DFT results

When a tetragonal AlInAs2 (001) [zincblende (100)]/orthorhombic SrSnO3 (010) stack is calculated with r2SCAN+rVV10, the W_sep is 1.49 J m-2, the shortest film–substrate distance is 2.18 Å and the interface dipole potential is -0.0401 eV. We ran r2SCAN+rVV10 on the monolayer MoTe2/TiSe2 interface and found that its work per unit area to rigidly separate the interface is 0.331 J m-2, its interlayer distance is 3.40 Å, its WF of the contact is 5.52 eV and its vacuum level change (sheet-covered minus bare surface) is -0.444 eV. When InGaAs (In fraction 0.25)/AlP, pseudomorphic on GaAs0.55P0.45(110) is calculated with HSE06 with spin–orbit coupling, the barrier height for electrons going from In0.25Ga0.75As to AlP is -0.138 eV, the barrier height for holes going from In0.25Ga0.75As to AlP is 1.29 eV, the calculated bandgap of In0.25Ga0.75As is 1.00 eV and the calculated bandgap of AlP is 2.15 eV. When Pm-3m TiIr3(110) on P42/mnm ZnF2(110) is calculated with r2SCAN+rVV10 (remark: this method failed a lab check: work of separation), the W_sep is 1.19 J m-2. We ran r²SCAN on Os/ZnS (001) and found that its interfacial energy is 2.45 J m-2. When a hexagonal Hf (10-10)/tetragonal HfGeO4 (001) stack is calculated with r2SCAN+rVV10, the shortest film–substrate distance is 2.03 Å and the interface dipole potential is -0.339 eV. We ran r2SCAN+rVV10 with HSE06 band edges on a hexagonal CdS (0001)A/orthorhombic Ag2BaSnSe4 (010) stack and found that its barrier height for holes going from CdS to Ag2BaSnSe4 is -1.95 eV and its barrier height for electrons going from Ag2BaSnSe4 to CdS is -0.628 eV. We ran r2SCAN+rVV10 on an InSe (0001) (P6_3/mmc)/tetragonal CaGeN2 (110) stack and found that its W_sep is 0.357 J m-2, its shortest film–substrate distance is 3.07 Å and its interface dipole potential is 0.237 eV.